Calculated properties

MgIn₂SiO₆ in I4/m | WC | formation energy -2.0 eV/atom
IrRh3 in I4/mmm, (100) surface, 3.8 Å film | DFT (PBEsol) | surface energy σ 2.9 J/m^2
CsMnAs in P4/nmm, Al substituting for Mn, 1 in 8 | hybrid DFT (HSE06) (remark: doubtful: the cell's symmetry or starting geometry may have kept it from a lower structure) | average DOS within approximately ±0.4 eV of the Fermi level 0.158 states/eV per atom | spin polarization near the Fermi level -8.62 % | total magnetic moment per cell 4.099 μB
BaNi₃ in R3̄m, (101̄0) face, 11.7 Å film | DFT (PBEsol) | surface energy σ 1.5 J/m^2
Ga₂Ge₂O₇ in C2/m | hybrid DFT (HSE06) | volume per atom 11 Å³/atom
InGaAlP3 in Cc, (010) surface, 11.9 Å film | WC | electron affinity (EA) 3.9 eV
Ba₂RuFeO₆ in Fm3̄m, S substituting for O, 1 in 24 | TM (remark: not the ground state; doubtful: the cells may be in different spin or electronic states, so their differences needn't come from the stated change) | total magnetic moment per cell 27.51 μB
Sc₂Pt₄AlSi in Amm2 | hybrid DFT (HSE06) | average DOS within approximately ±0.2 eV of the Fermi level 0.219 states/eV per atom
ZrAuAl₂ in P4/mmm, neutral Al on the Au site, 32-atom cell, from the pure elements | rVV10 (remark: doubtful: it includes the strain energy of another functional's geometry) | defect formation enthalpy ΔH_f -0.1 eV
NbWPtAl₃ in R3m | vdW-DF3-opt2 | formation energy referenced to the R3̄m phases of W₂PtAl₃ and Nb₂PtAl₃ -30.58 meV atom⁻¹
CoPtNi₂ in P4/mmm, neutral vacancy on the Ni sublattice, 32-atom cell, from the pure elements | DFT (PBEsol) | defect formation enthalpy ΔH_f 1.7 eV
LaYSbO2 in I4mm | DFT (r2SCAN) | volume per atom 21 Å³/atom
NaAuPbSe₂ in P1̄, neutral native Se interstitial, 30-atom cell, from the pure elements | r2SCAN+SOC (remark: doubtful: it includes the strain energy of another functional's geometry) | defect formation enthalpy ΔH_f 0.9 eV
Sr2Sb2Te in I4/mmm, (101) surface, 16.6 Å film | DFT (PBEsol) | E_vac − E_F 2.7 eV
titanium disulfide in I4₁/amd, Fe substituting for Ti, 1 in 8 | DFT-LDA (remark: doubtful: the moment doesn't fit the electron count, so bands are partly filled on this k-mesh) | theoretical energy of the lowest unoccupied state relative to the highest occupied state 0.000 eV
Be₂Hf in P6/mmm, (112̄0) face, 5.7 Å film | DFT (PBEsol) | E_vac − E_F 4.4 eV
Al₇As₆Sb in R3m, neutral vacancy on the As sublattice (site 1 of 6), 42-atom cell | DFT (r2SCAN) (remark: doubtful: the moment doesn't fit the electron count, so bands are partly filled on this k-mesh) | total magnetic moment per cell 0.875 μB | max. atomic spin moment m_s 0.067 μB
Y2MnNi4P3 in P-4m2, Re substituting for Mn, 1 in 4 | DFT (PBEsol) | average DOS within approximately ±0.4 eV of the Fermi level 0.603 states/eV per atom | spin polarization near the Fermi level 9.83 % | total magnetic moment per cell 10.84 μB | max. atomic spin moment m_s 3.074 μB
BaPb4Se5 in Immm, (010) surface, 12.4 Å film | BEEF-vdW | ionisation energy 4.5 eV
LaCuP in Cmcm | DFT (PBEsol) | average DOS within approximately ±0.4 eV of the Fermi level 0.611 states/eV per atom
Y₃Sc₂In₂N₇ in R3m, La substituting for Y (site 1 of 3), 1 in 9 | DFT (PBEsol) | substitutional energy 1.5 eV
WAl₃ in Pmm2, Mn substituting for W, 1 in 8 | AM05 (remark: doubtful: it includes the strain energy of another functional's geometry) | substitutional energy 0.0 eV
chalcopyrite MgSnSb₂, Ca substituting for Mg, 1 in 10 | DFT (PBEsol) | substitutional energy -0.4 eV
Ca₃Mg₂Ag in P4/mmm, In substituting for Mg, 1 in 8 | DFT (r2SCAN) | length of lattice vector a 3.756 Å | c-axis lattice parameter 12.21 Å | average distance from the dopant site to its 14 nearest neighbors 3.592 Å | volume change per atom -1.284 %